Calculated properties

Crystal  Symmetry  Theory  Remark  Result
GaIn2P2Sb  I4mm, no. 107  DFT-PBE  doubtful  DOS within ~0.2 eV of EF 0.544 states/eV per atom
BaHgF4  R-3m  DFT-PBEsol  -  theoretical density 6.814 g/cc; average nearest-neighbor distance ⟨dNN⟩ 2.443 Å; length of lattice vector a 4.184 Å; c 19.96 Å; mean distance between the mercury site and the 8 closest atoms 2.467 Å